triclinic B6AsP3Sb2 (space group P1); optB86b-vdW (remark: doubtful: it includes the strain energy of another functional's geometry); formation energy from the elements: -0.03 eV/atom
BiSbSeTe2 (space group R-3m); r2SCAN+rVV10; average volume per atom: 32.0 Å³ per atom